Ti6ZnN4 (Cmcm) was studied in r²SCAN, where its formation energy equals -1.53 eV per atom. Within r²SCAN, SnTaTi2 (Fm-3m) is found to have a formation energy of -0.22 eV per atom. half-Heusler RhScTe was studied in r²SCAN+rVV10, where its formation energy equals -1.19 eV per atom. high-temperature clinoenstatite (magnesium metasilicate) (C2/c) was studied in r²SCAN+rVV10, where its formation energy equals -3.11 eV per atom. In experiments on MgSiO3 (enstatite, Pbca), the formation enthalpy is -1545.1 kJ/mol, or -3.2028 eV/atom (298 K). GaTiGe (Cmcm) was studied in r²SCAN, where its formation energy equals -0.45 eV per atom. Within r²SCAN, InCd2CuSe4 (Cm) is found to have a formation energy of -0.63 eV per atom. WVO4 (Pbcn) was studied in r²SCAN, where its formation energy equals -2.40 eV per atom. TaFeMn2O6 (R3) was studied in HSE, where its formation energy equals -2.28 eV per atom. Ta2Fe4O9 (Cc) was studied in r²SCAN+U, where its formation energy equals -2.29 eV per atom. Within r²SCAN, Cu2SiSe3 (Cc) is found to have a formation energy of -0.35 eV per atom. Within r²SCAN+rVV10, ordered GeTe0.5Se0.5 (Pm) is found to have a formation energy of -0.10 eV per atom. Within r²SCAN, ZnCu6Si (Fm-3m) is found to have a formation energy of -0.06 eV per atom.